wurtzite LiBr (space group P63mc) by r2SCAN meta-GGA → maximum longitudinal piezoelectric constant e33 0.29 C/m², d33,max 16.3 pC/N, maximum longitudinal piezoelectric voltage coefficient 328.7 mV m/N, maximum shear-mode piezoelectric charge coefficient 22.1 pC/N, hydrostatic piezoelectric coefficient dh 0.3 pC/N, max. k_t² 5.6 %